DFT results

With DFT (PBE), we obtain for orthorhombic ordered In0.5Al0.5Sb0.5As1.5 in No. 44 (on the lattice of InGaAlAs3) an electronic density of states near the Fermi level (within about 0.2 eV) of 0.343 states/eV per atom.
With r2SCAN+D3(BJ), we obtain for CdI2-type HfTe2 (remark: without LO-TO splitting) a highest-frequency Γ mode without LO–TO splitting of 182 cm^-1.